First-principles data

According to mBJ, Li<sub>2</sub>TaNbO<sub>6</sub> [R3] has a reciprocal of the direction-averaged inverse hole effective mass of 2.540 m_e.
At the PBE level, ordered Sn<sub>0.25</sub>Si<sub>0.75</sub> [Pmn2<sub>1</sub>] (remark: doubtful: the gap is so narrow that the bands may be inverted) shows a reciprocal of the direction-averaged inverse hole effective mass of 0.184 m_e.
According to optB88-vdW, HgZn<sub>3</sub>S<sub>3</sub>Se [P3m1] has a reciprocal of the direction-averaged inverse hole effective mass of 0.369 m_e.
According to r²SCAN, ordered Sn<sub>0.25</sub>Ge<sub>0.75</sub>S [Pm] (fixed SnGe<sub>3</sub>Se<sub>4</sub> cell) (remark: doubtful) has a reciprocal of the direction-averaged inverse hole effective mass of 0.688 m_e.
According to vdW-DF-cx, MgZnSn<sub>2</sub>O<sub>6</sub> [R3] has a reciprocal of the direction-averaged inverse hole effective mass of 2.288 m_e.
At the LAK level, BaPbHf<sub>2</sub>O<sub>6</sub> [P4/mmm] (remark: doubtful) shows a reciprocal of the direction-averaged inverse hole effective mass of 1.677 m_e.
According to AM05, a 2D sheet of ordered Cd<sub>0.75</sub>Zn<sub>0.25</sub>I<sub>2</sub> has a reciprocal of the direction-averaged inverse hole effective mass of 0.558 m_e.
According to RPBE, Ga<sub>6</sub>Al<sub>2</sub>NP<sub>7</sub> [Pm] has a reciprocal of the direction-averaged inverse hole effective mass of 0.240 m_e.